## polar orthorhombic (Pca21) HfO2 with Sc on 12.5% of the cation sites and Nb on 12.5% of the cation sites, stress-free, one quasi-random Hf24Sc4Nb4O64 cell, single domain, axis 1 the long one and 3 along the polarization as counted from fluorite
DFT-LDA results
remark: not checked against measurements
C$_{44}$: 91 GPa
C$_{55}$: 96 GPa
C$_{66}$: 138 GPa

## α-AlF$_3$(01-12) with an added AlF$_3$ monomer, reaction Al(NMe3)2* + 3 F* → AlF3(NMe3)2(g) at the added Al atom (originally bonded to 5 F), in-plane supercell area: 1.92 nm2
HSE06-D3(BJ)//r2SCAN+rVV10 results
remark: not checked against measurements; a state may be metastable
etch product desorption energy: 2.36 eV